hexagonal delafossite copper scandium oxide, temperature: 300, bands: hse06, carriers: holes, doping: 19 by strained cells' stresses (r2SCAN) → longitudinal modulus, as AMSET was given it 215 GPa